CoCp(CO)2 adsorbed on Ir(111), with a quarter layer of O in fcc hollows (2×2), coverage 0.98 per nm², intact; vdW-DF2 (remark: at best metastable, as a reacted form is lower in r2SCAN+rVV10; a bond of the surface opens); shortest bond from adsorbate C to surface Ir: 2.00 angstrom
hexagonal Pd$_{2}$Si (P$\bar{6}$2m, hexagonal), Ni$_{Si}$ center, most stable of the symmetry-inequivalent sites; r2SCAN; Ni Bader charge: 0.11 e; Ni site moment, m(Ni): 0.8 Bohr magnetons; relaxation volume ΔV$_{rel}$: 3.4 Å^3; shortest nickel-silicon distance: 2.32 angstrom; shortest nickel-palladium distance: 2.49 angstrom
amorphous Ga-Zn oxide (Ga:Zn = 5:1), O atom (bonded to 3 Ga and 1 Zn; 3.90 Å from the defect) at interstitial H (charge +1; as a hydroxyl; nearest metals Ga at 2.4 Å, Ga at 2.5 Å, Ga at 2.7 Å, Ga at 3.1 Å and Ga at 3.4 Å); r2SCAN (remark: not checked against measurements; a learned potential made the glass; includes a lasting rearrangement of the glass; without the cell's charged background, about 0.2 eV higher per unit of positive charge; with the core hole its sign may differ); initial-state O 1s core-level binding energy shift relative to the O average in the defect-free film: 0.92 eV; initial-state O 1s core-level binding energy shift relative to the same atom in the defect-free structure: 0.06 eV
Ca+Ta co-substituted HfO$_{2}$ with the tetragonal P42/nmc structure (cation-site fractions: 6.25% Ca, 12.5% Ta), relaxed lattice parameters and positions (zero stress), one Hf$_{26}$Ta$_{4}$Ca$_{2}$O$_{64}$ SQS, no configurational averaging; HSE06 (remark: not checked against measurements; the tetragonal cell is distorted, and is tetragonal only on average); theoretical bandgap (counting any defect levels): 5.54 eV